Mg substituting for Ag in La2RuAgC (P4/mmm) (1 in 6) was studied in DFT-LDA, where its electronic DOS in a window of about ±0.4 eV centered on the Fermi energy equals 0.563 states/eV per atom.
Within r2SCAN+SOC, the Ir_Pt defect (4-fold site) in Pt₃FeY₂Ge₄ (P4̄m2) (1 in 12) is found to have an electronic DOS in a window of about ±0.4 eV centered on the Fermi energy of 0.449 states/eV per atom.
Within DFT-LDA, Al₇Cu (P4/mmm) is found to have an electronic DOS in a window of about ±0.4 eV centered on the Fermi energy of 0.361 states/eV per atom.
Within TM, a neutral O interstitial in PdNb2S2Se4 (C2/m) (27-atom cell) is found to have an electronic DOS in a window of about ±0.4 eV centered on the Fermi energy of 0.192 states/eV per atom.
Within r2SCAN+SOC, TiV2Ir (P42/mmc) is found to have an electronic DOS in a window of about ±0.4 eV centered on the Fermi energy of 0.794 states/eV per atom.
PtSnS₃Te (P3m1) was studied in LDA (VWN), where its electronic DOS in a window of about ±0.4 eV centered on the Fermi energy equals 0.372 states/eV per atom.
The Va_In⁰ defect in InVSc₂N (P4/mmm) (30-atom cell) was studied in DFT-LDA, where its electronic DOS in a window of about ±0.4 eV centered on the Fermi energy equals 0.761 states/eV per atom, its spin polarisation near the Fermi level equals -11.22 %, its net magnetic moment of the simulation cell (spin only) equals 7.824 Bohr magnetons and its largest local spin magnetic moment μ_spin equals 1.353 Bohr magnetons.
Cu₃AgPt (I4mm) was studied in r2SCAN meta-GGA, where its electronic DOS in a window of about ±0.4 eV centered on the Fermi energy equals 0.338 states/eV per atom.
The Si_Al defect (next to 6 Al, 2 Cu and 6 Ni) in Al₆Cu₂Ni₃Co (Amm2) (1 in 12) was studied in r2SCAN+rVV10+SOC, where its electronic DOS in a window of about ±0.4 eV centered on the Fermi energy equals 0.360 states/eV per atom.
Within DFT-LDA, TaW3S3Se5 (P1) is found to have an electronic DOS in a window of about ±0.4 eV centered on the Fermi energy of 0.293 states/eV per atom.
Co5B2Si (Fmmm) was studied in DFT-LDA, where its electronic DOS in a window of about ±0.4 eV centered on the Fermi energy equals 1.103 states/eV per atom, its spin polarisation near the Fermi level equals -16.90 % and its largest local spin magnetic moment μ_spin equals 0.381 Bohr magnetons.
Within r2SCAN+rVV10, TaTe₂Se₂ (Pma2) is found to have an electronic DOS in a window of about ±0.4 eV centered on the Fermi energy of 0.286 states/eV per atom.
Within AM05, InNi₈Ca₃ (R3m) is found to have an electronic DOS in a window of about ±0.4 eV centered on the Fermi energy of 0.898 states/eV per atom.
Within HISS, the V_Sc⁰ defect in Au₄Sc (C2/m) (30-atom cell) (remark: doubtful: the average over energy may be far from the value at the Fermi level itself, and can even change the other way) is found to have an electronic DOS in a window of about ±0.4 eV centered on the Fermi energy of 0.272 states/eV per atom.
Within r2SCAN meta-GGA, In₄Ni₂Sc₃ (P6̄) is found to have an electronic DOS in a window of about ±0.4 eV centered on the Fermi energy of 0.378 states/eV per atom.
Rh₃YP (I4mm) was studied in r2SCAN+rVV10+SOC (remark: doubtful: the average over energy may be far from the value at the Fermi level itself, and can even change the other way), where its electronic DOS in a window of about ±0.4 eV centered on the Fermi energy equals 0.576 states/eV per atom.
A neutral Hf-on-Ni antisite in HfNi2As2 (P-3m1) (30-atom cell) was studied in r2SCAN meta-GGA, where its electronic DOS in a window of about ±0.4 eV centered on the Fermi energy equals 0.466 states/eV per atom.
Within HSE12s, In₃Se₂S₂ (R3m) is found to have an electronic DOS in a window of about ±0.4 eV centered on the Fermi energy of 0.295 states/eV per atom.
The V_Al⁰ defect (8-fold site) in Al₃Rh (P4₂/mnm) (32-atom cell) was studied in rev-vdW-DF2, where its electronic DOS in a window of about ±0.4 eV centered on the Fermi energy equals 0.289 states/eV per atom.
Within HSE06 hybrid DFT, Pd₃MgSr₂Ge₄ (P4̄m2) is found to have an electronic DOS in a window of about ±0.4 eV centered on the Fermi energy of 0.392 states/eV per atom.
Within r2SCAN+D3(BJ)-ATM, Ag₄LaMg₅ (P4/mmm) is found to have an electronic DOS in a window of about ±0.4 eV centered on the Fermi energy of 0.419 states/eV per atom.
TiSn₂S₄TeSe (Cm) was studied in r2SCAN+D3(BJ), where its electronic DOS in a window of about ±0.4 eV centered on the Fermi energy equals 0.177 states/eV per atom, its arithmetic mean of the Voigt and Reuss shear moduli equals 18.89 GPa, its isotropic Young's modulus in the Voigt–Reuss–Hill (VRH) scheme equals 46.98 GPa, its energy relative to the composition-weighted average of Sn₂TiS₄Se₂ and Sn₂TiS₄Te₂ in their C2/m forms equals -5.743 meV atom⁻¹ and its isotropic Poisson ratio (VRH) equals 0.243.
The Te_As defect (site 1 of 2) in ordered LaAs₀.₈Sb₀.₂ (Immm) (1 in 12) was studied in DFT (PBEsol) (remark: doubtful: it relaxed to a cell whose proportions differ from the given one's by over 8%), where its electronic DOS in a window of about ±0.4 eV centered on the Fermi energy equals 0.170 states/eV per atom.
Within HSE06 hybrid DFT, the V_Ga⁰ defect in Ga₂AgRh₂ (P4/mbm) (30-atom cell) is found to have an electronic DOS in a window of about ±0.4 eV centered on the Fermi energy of 0.332 states/eV per atom.